{"formula": "monoclinic SrCo3(P2O7)2", "sg": "#14", "xc": "r2SCAN+U", "second-order elastic constant C11 [GPa]": 153, "second-order elastic constant C12 [GPa]": 63.1, "second-order elastic constant C13 [GPa]": 72.8, "second-order elastic constant C22 [GPa]": 134, "second-order elastic constant C23 [GPa]": 69.5, "second-order elastic constant C33 [GPa]": 204}
{"formula": "tetragonal KRu2P2", "sg": "#139", "xc": "r²SCAN", "CIE L*": 64, "CIELAB red-green coordinate a*": -1, "CIE 1976 b* coordinate": -7, "C*ab": 7}
{"formula": "C6H5F", "sg": "P43212", "xc": "r2SCAN+rVV10 shifted to the HSE06 gap", "real part of the refractive index at 589 nm with the electric field perpendicular to c": 1.81, "refractive index nc at 589 nm": 1.68}
{"formula": "orthorhombic Nb2Co2Ga", "sg": "#71", "xc": "r²SCAN", "number of electrons in occupied 4d states per Nb atom": 4.2, "occupied Nb 4d band center relative to the Fermi level [eV]": -2.50, "number of electrons in occupied 3d states per Co atom": 7.9, "occupied Co 3d band center relative to the Fermi level [eV]": -2.13, "number of electrons in occupied 4s states per Ga atom": 1.1, "occupied Ga 4s band center relative to the Fermi level [eV]": -7.61}
{"formula": "tetragonal MoNiIr2", "sg": "#139", "xc": "r²SCAN", "magnitude of e²qQ/h at the Ni site [MHz]": 2.34, "position of the highest-frequency peak in the nickel NQR spectrum [MHz]": 1.17}
{"formula": "orthorhombic La3Cu4Si4", "sg": "#71", "xc": "r²SCAN", "second-order elastic constant C11 [GPa]": 193, "second-order elastic constant C12 [GPa]": 46.3, "second-order elastic constant C13 [GPa]": 64.7, "second-order elastic constant C22 [GPa]": 161, "second-order elastic constant C23 [GPa]": 64.1, "second-order elastic constant C33 [GPa]": 172}
{"formula": "tetragonal PtAlTeO6", "sg": "#102", "xc": "r²SCAN", "ε″ (interband, 3 eV)": 1.4, "ε″ (interband, 5 eV)": 3.4}
{"formula": "cubic PdPtCuAl", "sg": "#216", "xc": "r²SCAN", "spectral reflectance R(λ) at 450 nm [%]": 47, "spectral reflectance R(λ) at 550 nm [%]": 57, "spectral reflectance R(λ) at 633 nm [%]": 60, "spectral reflectance R(λ) at 650 nm [%]": 61}
{"formula": "Sr2PtGa", "sg": "R3m", "xc": "r2SCAN+rVV10", "reflectance dip wavelength [nm]": 560, "R_min at the reflectivity dip [%]": 46}
{"formula": "triclinic Au13Al2", "sg": "#2", "xc": "r²SCAN", "ħω_p [eV]": 6.29, "Fermi-surface rms average of vF [×10⁵ m/s]": 9.60, "product of resistivity and mean free path [×10⁻¹⁶ Ω m²]": 12.6, "minimum plasma frequency [eV]": 6.03, "maximum Drude plasma frequency [eV]": 6.59, "electrical resistivity times electron mean free path (ρ·λ) for transport along the best axis [×10⁻¹⁶ Ω m²]": 11.9}
{"formula": "monoclinic CuNpCl6", "sg": "#12", "xc": "r2SCAN+rVV10", "me* (5° from [101]) [m₀]": 9.2, "electron m* (∥ b) [m₀]": 9.3}
{"formula": "orthorhombic CaIrZnIn", "sg": "#36", "xc": "r²SCAN", "ε″ (interband, 0.5 eV)": 65, "ε″ (interband, 0.75 eV)": 49, "ε″ (interband, 1 eV)": 32, "ε″ (interband, 1.25 eV)": 25, "ε″ (interband, 1.5 eV)": 24, "ε″ (interband, 2 eV)": 16}